Computed values

gas-phase ion-pair formation e⁻ + GaMe2(vinyl) → GaMe(vinyl)⁺ + CH3⁻ + e⁻
functional: B2GP-PLYP-D3(BJ)//ωB97X-D3(BJ)
remark: not checked against measurements
0 K thermochemical limit for the reaction: 9.18 eV

gas-phase dissociative ionization e⁻ + MoCpH(CO) → MoCpH⁺ + CO + 2 e⁻
functional: ωB97M-V//ωB97X-D3(BJ)
remark: not checked against measurements
0 K thermochemical limit for the reaction: 8.01 eV

dissociative electron capture by gaseous VO$_2$Cl to give VOCl + O⁻
functional: CCSD(T)//ωB97X-D3(BJ)
remark: not checked against measurements; some of this molecule's thresholds have a large triples correction
0 K thermochemical limit for the reaction: 4.42 eV

gas-phase dissociative electron attachment e⁻ + PH2(NHtBu) → PH2⁻ + NHtBu
functional: r2SCAN-D4//ωB97X-D3(BJ)
remark: not checked against measurements
0 K thermochemical limit for the reaction: 1.64 eV

gas-phase dissociative ionization e⁻ + AlH2(tBu) → AlH2 + tBu⁺ + 2 e⁻
functional: ωB97M-V//ωB97X-D3(BJ)
remark: not checked against measurements
0 K thermochemical limit for the reaction: 9.59 eV

gas-phase ion-pair formation e⁻ + Si(NMe2)3(OH) → Si(NMe2)3⁺ + OH⁻ + e⁻
functional: PBE0-D3(BJ)//ωB97X-D3(BJ)
remark: not checked against measurements
0 K thermochemical limit for the reaction: 8.88 eV

the gas-phase dissociative electron attachment e⁻ + Cu(acac)(CNMe) → Cu(CNMe) + acac⁻, CNMe: methyl isocyanide, acac: acetylacetonato
functional: PBE0-D3(BJ)//ωB97X-D3(BJ)
remark: not checked against measurements
0 K thermochemical limit for the reaction: 1.66 eV

gas-phase dissociative ionization e⁻ + WCp(CO)(NO) → WCp(CO) + NO⁺ + 2 e⁻
functional: ωB97M-V//ωB97X-D3(BJ)
remark: not checked against measurements; far from the other functionals; a ground state's spin is unsure
0 K thermochemical limit for the reaction: 12.94 eV

gas-phase dissociative ionization e⁻ + W(OMe)3 → W(OMe)2 + OCH3⁺ (rearranged) + 2 e⁻
functional: PBE0-D3(BJ)//ωB97X-D3(BJ)
remark: not checked against measurements; a ground state's spin is unsure
0 K thermochemical limit for the reaction: 10.92 eV

NH$_2$⁻ + SiCl(NH$_2$) fragmentation channel in DEA to gaseous SiCl(NH$_2$)$_2$
functional: PBE0-D3(BJ)//ωB97X-D3(BJ)
remark: not checked against measurements
0 K thermochemical limit for the reaction: 2.05 eV

gas-phase dissociative electron attachment e⁻ + Ti(C5Me5)(OMe)3 → Ti(OMe)3 + C5Me5⁻
functional: PBE0-D3(BJ)//ωB97X-D3(BJ)
remark: not checked against measurements
0 K thermochemical limit for the reaction: 1.62 eV

reaction NbI$_2$(g) + e⁻ → NbI⁺(g) + I⁻(g) + e⁻
functional: ωB97M-V//ωB97X-D3(BJ)
remark: not checked against measurements
0 K thermochemical limit for the reaction: 7.52 eV

the gas-phase ion-pair formation e⁻ + SbH2(SiH3) → SbH2⁻ + SiH3⁺ + e⁻
functional: PBE0-D3(BJ)//ωB97X-D3(BJ)
remark: not checked against measurements
0 K thermochemical limit for the reaction: 9.36 eV

gas-phase ion-pair formation e⁻ + FeCpCl(CO) → FeCpCl⁻ + CO⁺ + e⁻
functional: r2SCAN-D4//ωB97X-D3(BJ)
remark: not checked against measurements; a ground state's spin is unsure
0 K thermochemical limit for the reaction: 13.59 eV

dissociative electron capture by gaseous SiF$_2$(OH)$_2$ to give SiF(OH)$_2$ + F⁻
functional: CCSD(T)//ωB97X-D3(BJ)
remark: not checked against measurements
0 K thermochemical limit for the reaction: 3.76 eV

the gas-phase dissociative ionization e⁻ + TeMeBr → TeMe + Br⁺ + 2 e⁻
functional: PBE0-D3(BJ)//ωB97X-D3(BJ)
remark: not checked against measurements
0 K thermochemical limit for the reaction: 13.96 eV